Simulation summary

Within PBEsol on HSE06 geometries, a F–N defect pair (F_{O}–N_{O}) in hafnium zirconate (Pc) (polar orthorhombic phase, Hf and Zr in alternate (001) planes, charge +1, spin 1/2, on the O site with 1 Hf and 2 Zr at a mean 2.11 Å and the O site with 2 Hf and 1 Zr at a mean 2.11 Å, about C1 symmetry, nucleus: Hf with 5 O at 2.04 to 2.20 Å, 1 N at 2.17 Å and 1 F at 2.31 Å, 2.17 Å from the atom with the most spin) (remark: this charge is never the stable one; the isotropic part lacks core polarization) is found to have a ¹⁷⁷Hf Fermi contact hyperfine interaction of -14.0 MHz and a dipolar ¹⁷⁷Hf hyperfine coupling constant T (A∥ = a_iso + 2T) of -0.58 MHz.
Within r2SCAN on HSE06 geometries, a Ca–Nb defect pair (Ca_{Hf}–Nb_{Hf}) in m-hafnium(IV) oxide (charge 0, spin 1/2, about C1 symmetry, nucleus: Hf with 7 O at 2.04 to 2.20 Å, 2.09 Å from the atom with the most spin) (remark: this charge is never the stable one; the isotropic part lacks core polarization) is found to have a ¹⁷⁷Hf Fermi contact hyperfine interaction of -21.6 MHz and a dipolar ¹⁷⁷Hf hyperfine coupling constant T (A∥ = a_iso + 2T) of -0.72 MHz.